Simulation summary

HSE06 on r²SCAN+rVV10 geometries gives an unsupported 6-cation-layer ZrO2 (010) slab cleaved from the monoclinic P21/c phase (with 1 H2O taken up on each face per 27 Å² cell) (remark: not checked against measurements; sensitive to the arrangement of H; the k-mesh can miss a band edge) an electron affinity from the bulk band edge for the surface with the higher vacuum level of 2.61 eV and an electron affinity (EA) based on the bulk conduction band edge, on the side where the vacuum level is lower of 2.34 eV.
one-shot HSE06 on r²SCAN+rVV10 orbitals and geometries gives a free-standing HfO2 slab (parent phase: tetragonal P42/nmc, orientation: (100), cation layers: 8) (indexed on a 3.6 × 3.6 × 5.2 Å cell, 1×2 cell, bare) (remark: not checked against measurements; it may have no barrier to the lower form; only metastable; the k-mesh can miss a band edge) an electron affinity from the bulk band edge for the surface with the higher vacuum level of 1.63 eV and an electron affinity (EA) based on the bulk conduction band edge, on the side where the vacuum level is lower of 1.16 eV.
one-shot HSE06 on r²SCAN+rVV10 orbitals and geometries gives a free-standing (100) film of 8 cation layers cut from anatase (I41/amd) TiO2 (in-plane lattice relaxed, with areas as cut, bare) (remark: not checked against measurements; one-shot gaps come out too wide in this compound; the k-mesh can miss a band edge) an electron affinity from the bulk CBM, averaged over both surfaces of 4.01 eV.
HSE06 on r²SCAN+rVV10 geometries predicts that a slab model of the orthorhombic Pca21 Hf0.5Zr0.5O2 (010) surface (free-standing, 6 cation layers) (polar axis c, Hf and Zr in alternate planes, with 1 × (O replaced by NH) on each face per 27 Å² cell) (remark: not checked against measurements; sensitive to the arrangement of H; the k-mesh can miss a band edge) has an electron affinity from the bulk band edge for the surface with the higher vacuum level of 1.92 eV and an electron affinity (EA) based on the bulk conduction band edge, on the side where the vacuum level is lower of 1.89 eV.